Computed values

Task: estimate the ωB97M(2) with measured sublimation enthalpies result for the reaction RuOF4(g) + 2 HCHO(g) → Ru(s) + CO2(g) + CO(g) + 4 HF(g) (remark: the same calculation in ωB97M-V missed its lab check).
Answer: reaction enthalpy at 298 K -6.15 eV

Task: estimate the ωB97M-V with measured sublimation enthalpies result for the reaction MoCp(CO)2(NO)(g) + 4/9 (CH3)2NNH2(g) → Mo(s) + 5/6 CpH(g) + 4/9 CH3NCH2(g) + 3/2 CO2(g) + 4/3 HCN(g) + 1/18 N2(g) (remark: this method missed its lab check).
Answer: reaction enthalpy at 298 K -1.54 eV

Q: What does ωB97M-V with measured sublimation enthalpies give for the reaction Ir(MeCp)(chd)(g) + 9/2 CH3CH2OH(g) → Ir(s) + 9/2 CH3CHO(g) + 6 C2H4(g) (chd: 1,3-cyclohexadiene) (remark: this method missed its lab check)?
A: The reaction enthalpy at 298 K is 4.28 eV.

Task: estimate the ωB97M-V with measured sublimation enthalpies result for the reaction RhCp(CO)2(g) + 5/2 N2H4(g) → Rh(s) + 5 HCN(g) + 2 CO(g) + 5 H2(g) (remark: this method missed its lab check).
Answer: reaction enthalpy at 298 K 3.93 eV